Calculated properties

Formula & Symmetry & Theory & Result \\
\hline
Zn$_2$UGe$_2$ & I4/mmm & DFT-LDA & net magnetic moment 0.44 μB per atom \\
Mn$_2$NbZrGe$_2$ & P4mm & r2SCAN meta-GGA & density 7.719 g/cm³; mean distance to the nearest neighbour 2.579 Å; lattice constant a 3.707 Å; lattice constant c 6.876 Å; mean distance from the Mn site to its 8 nearest neighbours 2.569 Å \\